DFT results

Q: What does CCSD(T)//ωB97X-D3(BJ) give for the polar dissociation of an isolated MoCl(OH) molecule to Mo(OH)⁺ and Cl⁻ by electron impact (remark: not checked against measurements)?
A: The thermochemical threshold E_th(0 K) is 8.29 eV.

Q: What does ωB97M-V//ωB97X-D3(BJ) give for the gas-phase dissociative ionization e⁻ + WOF4(OMe2) → WOF3(OMe2)⁺ + F + 2 e⁻ (remark: not checked against measurements)?
A: The thermochemical threshold E_th(0 K) is 12.52 eV.